DFT results

When the aqueous-phase hydrolysis of the Si-O linkage by water in the Si(OH)3-OSiF3 cluster representing SiO2 (pure water, 3 explicit water molecules added, via the associative pathway) is calculated with ωB97M-V/C-PCM//B3LYP-D4 (remark: this method missed its lab check; in ωB97M-V/SMD it lies below a neighboring minimum, so is no barrier from that side), the Gibbs energy of the second transition state relative to the separated reactants (H transfer, 25 °C) is 50.6 kJ/mol.